Computed values

[MS-PBEl] CaAs (calcium arsenide) (P6_3/mmc), initial structure: wurtzite: heat of formation = -0.58 eV atom⁻¹
[PET-OMat-S (machine-learned potential)] RbCeTe2 (rubidium cerium telluride) (R-3m): heat of formation = -1.36 eV atom⁻¹